Simulation summary

According to HSE06 on r2SCAN+rVV10 geometries, a (110) superlattice of rock-salt SrO and BaO (1 and 1 cation planes in turn, stress-free, space group P4mm) (remark: not checked against measurements) has a calculated band gap E_g of 3.59 eV.
At the DFT-r2SCAN level, Ga-Nb co-doped m-Hf0.5Zr0.5O2 (P21/c), 12.5 cat% Ga and 12.5 cat% Nb (fully relaxed Hf12Zr12Ga4Nb4O64 supercell, one special quasi-random structure) (remark: not checked against measurements) shows a calculated band gap E_g (counting any defect levels) of 3.43 eV.
At the HSE06 on r2SCAN+rVV10 geometries level, an antiparallel bilayer of MoSi2N4 in AbBcBbA BaAcAaB stacking (stacking sequence read from the bottom up, capital letters denote anions) (remark: not checked against measurements) shows a calculated band gap E_g of 2.33 eV.
According to HSE06 on r2SCAN+rVV10 geometries, polar orthorhombic (Pca21) ZrO2 with Ge on 6.25% of the cation sites (clamped to the polar phase's (111) plane at +1% biaxial strain, in its own lowest orientation, one quasi-random Zr30Ge2O64 cell) (remark: not checked against measurements) has a calculated band gap E_g (counting any defect levels) of 5.47 eV.
At the HSE06 on r2SCAN+rVV10 geometries level, brookite TiO2 with 1 Al for Ti and 1 P for Ti in 8 formula units (minimum-energy configuration among those examined, symmetry P1, at zero applied stress) (remark: not checked against measurements; the brookite cell is partly reconstructed; the brookite cell's phonons weren't tested) shows a calculated band gap E_g of 4.01 eV.
According to DFT-PBEsol, w-AlN:In with In at 16.7% of cation sites (fully relaxed Al40In8N48 supercell, one special quasi-random structure) (remark: the same calculation in HSE06 missed its lab check) has a calculated band gap E_g (counting any defect levels) of 2.84 eV.
At the HSE06 on r2SCAN+rVV10 geometries level, w-GaN:Er with Er at 8.33% of cation sites (cell relaxed to zero stress, single Ga44Er4N48 SQS, lowest-energy polarization inversion path found with no imposed uniformity, 48 f.u.) (remark: 4f levels left out) shows a calculated band gap E_g (at the transition state) of 3.00 eV.
At the DFT-PBEsol level, rocksalt-structured ZnO with substitutional Mg at a cation fraction of 41.7% (fully relaxed Zn28Mg20O48 supercell, one special quasi-random structure) (remark: the same calculation in HSE06 missed its lab check) shows a calculated band gap E_g (counting any defect levels) of 1.81 eV.
According to HSE06 on r2SCAN+rVV10 geometries, tetragonal Hf0.5Zr0.5O2:Te (P42/nmc, Te at 3.12% of cations) (fully relaxed Zr16Hf15TeO64 supercell, one special quasi-random structure) (remark: not checked against measurements) has a calculated band gap E_g (counting any defect levels) of 4.79 eV.
At the DD-PBE0 on r2SCAN+rVV10 geometries level, SrTiO3 in its perovskite form ((111) film coherently strained to CaRuO3, space group P-1) (remark: not checked against measurements) shows a calculated band gap E_g of 3.39 eV.
According to HSE06 on r2SCAN+rVV10 geometries, a TiO2/GeO2 superlattice (anatase structure, (001) orientation) (3/1 cation-plane stacking, zero stress, P-4m2 symmetry) (remark: not checked against measurements) has a calculated band gap E_g of 3.61 eV.
According to DFT (LDA), dual cation-doped m-Hf0.5Zr0.5O2 (P21/c) with Gd on 12.5% and Ge on 6.25% of cation sites and charge-compensating vacancies on 3.12% of O sites (fully relaxed Hf13Zr13Gd4Ge2O62 supercell, one special quasi-random structure) (remark: not checked against measurements; 4f levels left out) has a calculated band gap E_g (counting any defect levels) of 3.51 eV.
At the DFT-HSE06 level, polar o-HfO2 with 6.25% of the cations replaced by Mn and 3.12% of the O sites left vacant as compensation (fully relaxed Hf30Mn2O62 supercell, one special quasi-random structure) (remark: not checked against measurements) shows a calculated band gap E_g (counting any defect levels) of 3.77 eV.
According to DFT-HSE06, Ga-Ta co-doped m-HfO2 (P21/c), 12.5 cat% Ga and 12.5 cat% Ta (fully relaxed Hf24Ga4Ta4O64 supercell, one special quasi-random structure) (remark: not checked against measurements) has a calculated band gap E_g (counting any defect levels) of 5.07 eV.
At the DFT-r2SCAN level, rock salt Al0.75Sc0.25N with Zn on 2.08% of the cation sites and Si on 2.08% of the cation sites (stress-free, one quasi-random Al34Sc12SiZnN48 cell) (remark: the same calculation in HSE06 missed its lab check) shows a calculated band gap E_g (counting any defect levels) of 2.07 eV.
At the r2SCAN+rVV10 level, w-AlN:Sc with Sc at 8.33% of cation sites ((0001) epitaxial film, +3% biaxial strain, alloy modeled by one Al44Sc4N48 SQS) (remark: the same calculation in HSE06 missed its lab check) shows a calculated band gap E_g (counting any defect levels) of 4.12 eV.